Calculated properties

[MACE-MPA-0 (machine-learned potential)] WMoIrRh (Pmmm), Au substituting for Rh, 1 in 8: substitution energy = 1.4 eV